Q: What does hybrid DFT (HSE06) give for interstitial H near the SiO2/Si(110) interface (1.5 Å into the Si from interface 1, bonded to 2 Si at charge +1, bonded to 1 Si at charge -1) (remark: one site in one model; a metastable level; its depth differs with its charge; this method missed its lab check)?
A: The ε(0/-1) − E_VBM, Si is 0.71 eV, the (0/-1) charge transition level below the CBM of Si is 0.42 eV, the (0/-1) charge transition level above the VBM of amorphous SiO2 is 4.25 eV and the separation between the amorphous SiO2 conduction-band edge and the 0/-1 trap level, E_C − E_t is 3.23 eV.